Calculated properties

Ir5 cluster adsorbed on clean GaN(10-10), not reacted with the substrate by rev-vdW-DF2 (remark: the same calculation in r2SCAN+rVV10 missed its lab check; a larger cell may hold a lower, longer shape) → energy of the heaped or upright form less the flat-lying form 0.12 eV
OH-terminated SiO2(101) (α-cristobalite, single silanols, 4.9 OH nm⁻²), etch step (*O)3Si(SH) + HF(g) + H2O(g) → (*O)3SiF + H2O(g) + H2S(g) (HF replacing SH, with H2O as the proton's relay), simulation box with 1.63 nm² in-plane area by r2SCAN+rVV10 → highest occupied energy level of the slab relative to vacuum after the reaction step and removal of any gaseous product -7.97 eV, vacuum-aligned lowest unoccupied level of the product slab, free of gaseous products -1.42 eV, outward surface dipole change per cell from before to after the step, with any gas-phase product removed 0.22 e Å
PFO(ads) → PF(ads) + O(ads) on the Ir(111) surface by RPBE//rev-vdW-DF2 (remark: not checked against measurements) → reaction energy for separately adsorbed reactants and products 0.45 eV
antiferrodistortive strontium titanium trioxide, Ti monovacancy, charge -1, spin 1/2, about C1 symmetry, nucleus: Sr with 12 O at 2.49 to 2.90 Å, 2.49 Å from the atom with the most spin by r2SCAN on HSE06 geometries (remark: this charge is never the stable one; the state is in doubt; some of the distortion may be the host's own; the isotropic part lacks core polarization) → isotropic HFC of ⁸⁷Sr 0.43 MHz, ⁸⁷Sr anisotropic hyperfine coupling b (A∥ = a + 2b) -0.35 MHz
otherwise H-covered 4H-SiC(000-1), reaction SiH2Cl2(g) → SiH2Cl* + Cl* (dissociative adsorption) at two neighbouring top atoms (bare C and bare C), 0.98 nm² cell by transition-state theory on HSE06-D3(BJ)//r2SCAN+rVV10 (remark: r2SCAN+rVV10 missed its lab check on barriers; a barrierless path may exist; a spin crossing wasn't calculated; its electronic state is in doubt) → log10(rate/s⁻¹) per free site from the gas at 1 Torr, 1100 °C 2.0, log10(rate/s⁻¹) per free site from the gas at 1 Torr, 1350 °C 2.1, log10(rate/s⁻¹) per free site from the gas at 1 Torr, 1600 °C 2.2, log₁₀ of the first-order rate constant for reaction from the adsorbed state, in s⁻¹, at 1100 °C 10.4, log₁₀ of the first-order rate constant for reaction from the adsorbed state, in s⁻¹, at 1350 °C 10.6, log₁₀ of the first-order rate constant for reaction from the adsorbed state, in s⁻¹, at 1600 °C 10.8
isolated neutral Cu–Rh diatomic system, lowest state identified, atoms colliding head-on, vs. initial relative kinetic energy by scalar-relativistic Hartree-Fock (remark: not checked against measurements) → distance of closest approach r0 at E = 1 eV 2.073 Å, distance of closest approach r0 at E = 3 eV 1.872 Å, distance of closest approach r0 at E = 10 eV 1.601 Å, distance of closest approach r0 at E = 30 eV 1.331 Å, distance of closest approach r0 at E = 100 eV 1.057 Å, distance of closest approach r0 at E = 300 eV 0.823 Å
the reaction Rh(C2H5)Cl2* → RhCl2* + C2H5* on Al/Rh-terminated RhAl(110) by r2SCAN+rVV10//rev-vdW-DF2 (remark: this method puts whole depositions too far uphill) → reaction energy for separately adsorbed reactants and products -0.05 eV
gas-phase dissociative electron attachment e⁻ + ScMe2 → ScMe⁻ + CH3 by B2GP-PLYP-D3(BJ)//ωB97X-D3(BJ) (remark: not checked against measurements) → 0 K thermochemical threshold energy 2.02 eV
Rh2Si [Pnma], Rh vacancy, the 4c Rh site whose nearest neighbor is Si at 2.39 Å by RPBE + defect scattering theory (remark: not checked against measurements) → Δρ0,avg/c in the dilute limit 36.4 μΩ cm per at.%
P-for-B substitution in a suspended h-BN monolayer by HSE06 (remark: the conduction band edge is a weakly bound state; such values missed their lab check) → donor ionization energy (1+/0) 5.14 eV
Hf(NEt2)4 adsorbed on amorphous HfO2 with 6.7 OH per nm², coverage 0.42 × 10¹⁴ cm⁻², molecular state by ωB97M-V//r2SCAN+rVV10 (remark: not checked against measurements; one small patch, and a learned potential made the glass; at best metastable, as a reacted form is lower in r2SCAN+rVV10) → electronic adsorption energy ΔE_ads, exothermic negative -1.59 eV
Σ59 (7-13)[11-2] symmetric tilt grain boundary in diamond-cubic Ge by r2SCAN → r_max of interstitial sites (site centre to nearest nucleus) 2.80 Å
bare Mo(110), reaction C6H17N2Si* + H2O → SiMe2(NMe2)2 + OH* at a full inhibitor layer of bis(dimethylamino)dimethylsilane (bound by SiMe2(NMe2)2 → SiC6H17N2* + ½ H2; 2.0 per nm²), 1.54 nm² cell, gas at 10 Pa by transition-state theory on rev-vdW-DF2//r2SCAN+rVV10 (remark: r2SCAN+rVV10 missed its lab check on layers' densities and losses; other bonds change too) → log10 of the reverse rate constant in s⁻¹ at 250 °C 2.5
gas-phase DEA process e⁻ + Y(SH) → Y + SH⁻ by CCSD(T)//ωB97X-D3(BJ) (remark: not checked against measurements; an atom's spin-orbit lowering may be too small) → 0 K thermochemical threshold energy 1.69 eV
Br⁻ + AsHBr⁺ ion-pair channel of gas-phase AsHBr2 under electron impact by ωB97M-V//ωB97X-D3(BJ) (remark: not checked against measurements) → 0 K thermochemical threshold energy 8.00 eV
an O vacancy in a stack of monoclinic HfO2(001) between Ti3AlC(001) electrodes, 2.0 Å from the electrode's outer plane at interface 2, at a site bonded to 1 Al + 2 Hf, 7.5×10¹³ per cm² by PBEsol (remark: one site in one model; the oxide holds a little charge at the Fermi level; only its sign was checked against measurements) → ΔΦB,n (> 0 when the effective work function increases) 0.07 eV
reaction Ti(N(CH3)2)(NH2)(Cp)* → Ti(NH2)(Cp)* + N(CH3)2* on N/Ti-terminated TiN(100) by harmonic transition-state theory on optB88-vdW//rev-vdW-DF2 (remark: the same calculation in rev-vdW-DF2 missed its lab check on barriers) → log10 kf(200 °C) in s⁻¹ -2.7, log10 kf(300 °C) in s⁻¹ 0.1, log10 kf(400 °C) in s⁻¹ 2.0, log₁₀(k_−1/s⁻¹), reverse step, per site with θ = 1 for each reacting adsorbate, T = 300 °C 6.7
Rh3 cluster adsorbed on clean RuAl(110), not reacted with the substrate by r2SCAN+rVV10 (remark: this method missed its lab check; the slab's magnetism may be an artefact; the heaped form may be barely stable, or a saddle) → energy of the heaped or upright form less the flat-lying form 2.37 eV
gaseous N,N'-dimethyl-2,4-pentanediimine (enamine) (Hnacnac), C atom (bonded to 3 H and C; C-C 1.50 Å), free molecule by r2SCAN ΔSCF on r2SCAN+rVV10 geometries → C 1s BE (vs. E_vac, one-point calibration to experiment) 290.70 eV, carbon 1s core-electron binding energy shift (ΔCEBE) from C bonded to 4 H in gaseous CH4 -0.14 eV, initial-state component of the C 1s binding energy shift with respect to C coordinated by 4 H atoms in gaseous CH4 0.62 eV, final-state term of ΔBE(C 1s) vs. gas-phase CH4 (reference C bonded to 4 H) -0.76 eV
an N vacancy near the interface of SiO2 on Si3N4, 1.8 Å into the amorphous Si3N4 from interface 1, at a site bonded to 3 Si by r2SCAN (remark: one site in one model; the defect moves or rebonds away from this site; the same calculation in HSE06 missed its lab check) → Et − Ev (+1/-1), a-Si3N4 1.75 eV
the gas-phase dissociative ionization e⁻ + SiCl3(NH2) → SiCl3 + NH2⁺ + 2 e⁻ by CCSD(T)//ωB97X-D3(BJ) (remark: not checked against measurements) → 0 K thermochemical threshold energy 15.84 eV
isolated neutral Ru–Tl diatomic system, lowest state identified, atoms colliding head-on, vs. initial relative kinetic energy by scalar-relativistic MP2 (remark: not checked against measurements; lacks spin-orbit coupling, which matters here; less sure, as one determinant describes the pair poorly; far from CCSD(T), as second order isn't enough) → distance of closest approach r0 at E = 10 eV 1.741 Å
amorphous Si3N4 with 4.3 NH2 and 4.3 NH per nm², band of the Si-N stretch of NH bonded to two Si (mixed with the rock of NH2 bonded to Si; bend of NH bonded to two Si; one mode per cell), 1.2 nm² cell by rev-vdW-DF2 (remark: such values missed their lab check in r2SCAN+rVV10; one small patch, and a learned potential made the glass; less sure, as it couples to atoms that were held) → harmonic normal-mode frequency 878 cm^-1
gaseous RhCp(C2H4)(CO) by ωB97M-V//PBE0-D3(BJ) → ground-state spin multiplicity 1